silver iron oxide (space group C2/c, monoclinic)
functional: r2SCAN+U
RMS atomic displacement (Ag, a axis, 298 K): 0.082 Å
rms displacement of Ag along the b axis at 298 K: 0.157 Å
rms vibrational amplitude of silver in the c direction at 298 K: 0.089 Å
RMS atomic displacement (Fe, a axis, 298 K): 0.085 Å
rms displacement of Fe along the b axis at 298 K: 0.068 Å
rms vibrational amplitude of iron in the c direction at 298 K: 0.071 Å

Al10Ge2O19 (space group Cmc2_1, orthorhombic)
functional: r2SCAN
RMS atomic displacement (Al, a axis, 298 K): 0.058 Å
rms displacement of Al along the b axis at 298 K: 0.067 Å
rms vibrational amplitude of aluminum in the c direction at 298 K: 0.065 Å
RMS atomic displacement (Ge, a axis, 298 K): 0.057 Å
rms displacement of Ge along the b axis at 298 K: 0.059 Å
rms vibrational amplitude of germanium in the c direction at 298 K: 0.065 Å

CaFe2PN (space group Cmcm, orthorhombic)
functional: r2SCAN
RMS atomic displacement (P, a axis, 298 K): 0.066 Å
rms displacement of P along the b axis at 298 K: 0.066 Å
rms vibrational amplitude of phosphorus in the c direction at 298 K: 0.068 Å
RMS atomic displacement (N, a axis, 298 K): 0.078 Å
rms displacement of N along the b axis at 298 K: 0.062 Å
rms vibrational amplitude of nitrogen in the c direction at 298 K: 0.074 Å

Zn2SnSiP4 (space group I-4, tetragonal)
functional: r2SCAN
rms vibrational amplitude of phosphorus in the c direction at 298 K: 0.082 Å
rms vibrational amplitude of phosphorus in a direction perpendicular to c at 298 K: 0.082 Å